## a-In-Zn-O (cation ratio In:Zn = 2:1), In atom (bonded to 6 O; 3.68 Å from the defect) at interstitial H (charge -1; as H on metal; nearest metals Zn at 1.8 Å, In at 1.9 Å, Zn at 2.3 Å, Zn at 2.9 Å and In at 3.5 Å)
r2SCAN meta-GGA results
remark: not checked against measurements; a learned potential made the glass; usually not the lowest form at this charge; without the cell's charged background, about 0.2 eV higher per unit of positive charge; with the core hole its sign may differ
initial-state In 1s binding-energy shift (relative to its element's mean in the defect-free film): -0.32 eV
initial-state In 1s binding-energy shift (relative to the same atom without the defect): 0.07 eV